Simulation summary

Crystal  Symmetry  System  experiment  Method  Remark  Result
hcp Ni  P63/mmc  (0001) surface, 11.9 Å film  bulk Ni (phase not stated): band gap 0 eV (a metal, no gap)  LDA  -  calculated bandgap 0.0 eV
Na₂Au  I4/mcm  (100) surface, film 14.8 angstroms in thickness  -  GGA-PBE  -  surface energy σ 0.3 J/m2
V  Im-3m  (110) surface, 6.3 Å film  V (bcc, Im-3m): mean surface energy 2.5 J/m²  GGA-PBEsol  -  surface energy σ 2.7 J/m2
Mg2Pb  Fm-3m  Al substituting for Pb, 6.25% Al  -  revTPSS  doubtful  electronic DOS in a window of about ±0.4 eV centered on the Fermi energy 0.172 states/eV per atom
Ge₄Si  C2/m  neutral vacancy on the silicon sublattice, 30 atoms per supercell  -  GGA-PBEsol  -  mean radial displacement of the defect's first coordination shell (positive outward) -0.357 Å; maximum displacement of a host atom from its unrelaxed position 0.561 Å
Mn₃Sn  P6₃/mmc  -  -  GGA-PBEsol  -  enthalpy of formation 0.1 eV per atom
AlPO4  I-4  (100) surface, 7.6 Å film  -  HSE06@PBE  -  ionisation energy 9.8 eV
hcp Ag  P63/mmc  (11-20) surface, 5.7 Å film  Ag (Fm-3m): mean surface energy 1.1 J/m²  PET-OMat-S (machine-learned potential)  -  surface energy σ 0.8 J/m2
pyrochlore AgSbO₃  -  germanium on the antimony site, 1 out of 8  -  r²SCAN  -  ΔE_sub 1.1 eV
ZrTiGe2O8  Immm  Bi substituting for Ge, 1 in 6  -  GGA-PBE  -  ΔE_sub 2.6 eV
Bi₂S₃  -  two-dimensional crystal  -  GGA-PBEsol  -  cell parameter a 3.985 Å; vertical height h between the lowest and highest atoms 6.599 Å
Ru₄CuAg₃  R3̄m  -  -  GGA-PBEsol  -  volume 14 Å^3/atom
MnFe₂Co  P4mm  -  -  GGA-PBEsol  -  enthalpy of formation 0.0 eV per atom
YInN2  P4/mmm  (110) surface, 4.8 Å film  -  GGA-PBEsol  doubtful  electronic DOS in a window of about ±0.2 eV centered on the Fermi energy 0.108 states/eV per atom
BiSbAsPO₁₀  P1  -  -  GGA-PBE  -  harmonic mean of the directional hole effective masses 2.448 m₀; alloy formation enthalpy from the P1̄ parent compounds BiSbAs₂O₁₀ and BiSbP₂O₁₀ 5.786 meV per atom
wurtzite BN  -  (112̄0) surface, film 7.6 angstroms in thickness  BN (cubic, F-43m): electron affinity -0.3 eV  HSE06  -  EA 2.1 eV